DFT results

Task: estimate the MACE-MPA-0 (machine-learned potential) result for orthorhombic Al₂TaNbO₈ in Cmmm, no. 65.
Answer: energy of mixing from AlNbO4 and AlTaO4 in the Cmmm structure -1.387 meV/atom